| Formula | Case | Theory | Remark | Static permittivity perpendicular to c (at fixed strain) | Static permittivity along c (at fixed strain) |
|---|---|---|---|---|---|
| wurtzite GaN with Gd on 33.3% of the cation sites | (0001) film at -2% biaxial strain, one quasi-random Ga32Gd16N48 cell | GGA-PBEsol | not checked against measurements | 12.48 | 14.52 |
| wurtzite AlN with Gd on 33.3% of the cation sites | (0001) film at +2% biaxial strain, one quasi-random Al32Gd16N48 cell | LDA | not checked against measurements | 11.48 | 15.31 |
| wurtzite AlN co-doped with Ca (8.33% of cation sites) and Hf (8.33% of cation sites) | fully relaxed, single Al40Ca4Hf4N48 SQS | r²SCAN | - | 8.74 | 10.98 |
| wurtzite AlN co-doped with Be (16.7% of cation sites) and Si (16.7% of cation sites) | fully relaxed, single Al32Be8Si8N48 SQS | r2SCAN+rVV10 | - | 8.70 | 9.92 |
| wurtzite-structure Al0.67Sc0.33N with 16.7% of its cation sites occupied by In | fully relaxed, single Al24Sc16In8N48 SQS | LDA | - | 10.32 | 13.80 |
| wurtzite-structure AlN with 16.7% of its cation sites occupied by La | (0001) layer biaxially strained by -1%, one Al40La8N48 quasirandom cell, no configurational averaging | r²SCAN | not checked against measurements | 11.07 | 13.11 |
| wurtzite-structure AlN with 8.33% of its cation sites occupied by Nd | fully relaxed, single Al44Nd4N48 SQS | LDA | - | 9.25 | 11.06 |
| wurtzite-structure Al0.83Sc0.17N with 16.7% of its cation sites occupied by Ga | fully relaxed, single Al32Sc8Ga8N48 SQS | HSE | - | 8.78 | 10.90 |
| wurtzite-structure Al0.75Sc0.25N with 12.5% of its cation sites occupied by La | fully relaxed, single Al30Sc12La6N48 SQS | GGA-PBEsol | - | 12.44 | 16.69 |
| wurtzite GaN | stress-free | LDA | - | 9.71 | 10.70 |
| wurtzite-structure AlN with 4.17% of its cation sites occupied by Yb | fully relaxed, single Al46Yb2N48 SQS | r2SCAN+rVV10 | - | 8.00 | 9.51 |
| wurtzite ZnO co-doped with Li (4.17% of cation sites) and Ga (4.17% of cation sites) | fully relaxed, single Zn44Li2Ga2O48 SQS | GGA-PBEsol | not checked against measurements | 9.81 | 10.68 |
| wurtzite GaN co-doped with Zn (8.33% of cation sites) and Hf (8.33% of cation sites) | (0001) layer biaxially strained by 0%, one Ga40Zn4Hf4N48 quasirandom cell, no configurational averaging | LDA | not checked against measurements | 10.36 | 12.65 |
| Sc-substituted wurtzite AlN (33.3% of all cation sites) with substitution limited to every second c-plane cation layer | Al32Sc16N48 cell at its equilibrium lattice parameters | LDA | - | 9.96 | 12.14 |
| wurtzite Al0.75Sc0.25N with O on 6.25% of the anion sites and compensating vacancies on 2.08% of the cation sites | (0001) film at +1% biaxial strain, one quasi-random Al35Sc12N45O3 cell | GGA-PBEsol | not checked against measurements | 9.53 | 12.85 |
| wurtzite-structure Al0.67Sc0.33N with 16.7% of its cation sites occupied by Gd | fully relaxed, single Al24Sc16Gd8N48 SQS | LDA | - | 11.29 | 16.41 |
| hexagonal wurtzite ZnO | (0001) layer biaxially strained by +2% | GGA-PBEsol | not checked against measurements | 10.48 | 11.36 |
| phosphorus-substituted AlN in the wurtzite structure at an anion-site concentration of 8.33% | Al48P4N44 cell at its equilibrium lattice parameters | HSE | - | 8.37 | 10.53 |
| wurtzite GaN with Ca on 16.7% of the cation sites and Ta on 8.33% of the cation sites | stress-free, one quasi-random Ga36Ca8Ta4N48 cell | LDA | not checked against measurements | 11.27 | 12.74 |
| wurtzite-structure GaN with 41.7% of its cation sites occupied by Gd | fully relaxed, single Ga28Gd20N48 SQS | r2SCAN+rVV10 | not checked against measurements | 12.65 | 15.12 |
| wurtzite-structure GaN with 16.7% of its cation sites occupied by Gd | (0001) layer biaxially strained by -1%, one Ga40Gd8N48 quasirandom cell, no configurational averaging | r2SCAN+rVV10 | not checked against measurements | 10.66 | 12.33 |
| wurtzite AlN with Be on 8.33% of the cation sites and O on 8.33% of the anion sites | stress-free, one quasi-random Al44Be4N44O4 cell | r2SCAN+rVV10 | - | 7.87 | 9.16 |
| wurtzite-structure Al0.75Sc0.25N with 16.7% of its cation sites occupied by Gd | fully relaxed, single Al28Sc12Gd8N48 SQS | HSE | - | 10.30 | 14.14 |
| wurtzite-structure Ga0.75Sc0.25N with 16.7% of its cation sites occupied by In | fully relaxed, single Ga28Sc12In8N48 SQS | GGA-PBEsol | not checked against measurements | 11.38 | 13.53 |
| wurtzite GaN co-doped with Be (12.5% of cation sites) and Hf (12.5% of cation sites) | fully relaxed, single Ga36Be6Hf6N48 SQS | HSE | not checked against measurements | 10.35 | 13.53 |
| wurtzite-structure AlN with 29.2% of its cation sites occupied by Sc | fully relaxed, single Al34Sc14N48 SQS | HSE | - | 9.06 | 12.17 |
| wurtzite-structure AlN with 45.8% of its cation sites occupied by Sc | fully relaxed, single Al26Sc22N48 SQS | HSE | - | 9.72 | 15.19 |
| wurtzite GaN co-doped with Mg (33.3% of cation sites) and Nb (16.7% of cation sites) | fully relaxed, single Ga24Mg16Nb8N48 SQS | GGA-PBEsol | not checked against measurements | 11.93 | 14.45 |
| wurtzite-structure AlN with 50% of its cation sites occupied by Ga | fully relaxed, single Al24Ga24N48 SQS | HSE | - | 8.48 | 9.62 |
| wurtzite GaN co-doped with Mg (4.17% of cation sites) and Ta (2.08% of cation sites) | fully relaxed, single Ga45Mg2TaN48 SQS | GGA-PBEsol | not checked against measurements | 10.32 | 11.58 |
| wurtzite Al0.67Sc0.33N co-doped with Ca (4.17% of cation sites) and Ti (4.17% of cation sites) | fully relaxed, single Al28Sc16Ti2Ca2N48 SQS | r2SCAN+rVV10 | - | 9.94 | 13.72 |
| wurtzite AlN co-doped with Ca (8.33% of cation sites) and Zr (8.33% of cation sites) | fully relaxed, single Al40Ca4Zr4N48 SQS | r²SCAN | - | 9.03 | 11.33 |